{"formula": "Ba3 Se4 Zn1", "sg": "R-3c, #167", "case": "ε_[0001] = +1.6%, uniaxial", "xc": "WC", "calculated minimum direct band gap [eV]": 1.701}
{"formula": "Br2 H4 K3 Rb3", "sg": "C2, #5", "xc": "DFT-r2SCAN", "atomic volume [Å3/atom]": 30.5}